r2SCAN meta-GGA run on orthorhombic Ca2In3Ge2 (Cmmm) finished: formation enthalpy = -0.42 eV per atom
r²SCAN+rVV10 run on Eu4Bi2O (I4/mmm) finished: electron occupation of the 6p subshell per bismuth atom = 3.7, occupied Bi 6p band center relative to the Fermi level = -2.37 eV, electron occupation of the 2p subshell per oxygen atom = 4.8, occupied O 2p band center relative to the Fermi level = -4.86 eV
r2SCAN meta-GGA run on orthorhombic EuCr2B6 (Immm) finished: worst-axis resistivity scaling figure of merit ρ0 × λ = 23.5 ×10⁻¹⁶ Ω m²
r2SCAN meta-GGA run on cubic Sc4MgNi (F-43m) finished: ⟨V_Bader⟩(Sc) = 17.0 Å3, ⟨V_Bader⟩(Mg) = 24.5 Å3, ⟨V_Bader⟩(Ni) = 32.2 Å3